DFT results

[DFT (r2SCAN)] rhombohedral RbScPo2 (space group No. 166): bulk modulus K = 28 GPa